MACE-MPA-0 (machine-learned potential) gives tetragonal Mn2BaSb2 (#139) (+3% uniaxial strain along [100]) (remark: not the ground state) a lowest ω_opt(Γ) (< 0 if imaginary) of 44.39 cm⁻¹.